DFT results

1. InGaZnO₄ in the amorphous phase, O atom (bonded to 2 Ga and 1 Zn; 2.97 Å from the defect) at interstitial H (charge -1; as H on metal; nearest metals Zn at 1.7 Å, Zn at 1.8 Å, Ga at 3.0 Å, Ga at 3.0 Å and Zn at 3.2 Å): LAK on r²SCAN geometries (remark: such values missed their lab check; a learned potential made the glass; usually not the lowest form at this charge) ¹⁷O quadrupole coupling constant (C_Q) 5.85 MHz